formula  space group  case  functional  calculated E_gap [eV]  experiment
indium phosphide (InP)  -  +2.4% uniaxial strain parallel to [110]  r2SCAN0  2.1  unstrained InP (F-43m): band gap 1.3 eV (300 K)
iodine trichloride (ICl3)  P-1, triclinic  under 2 GPa pressure  r2SCAN+D3(BJ)  1.7  -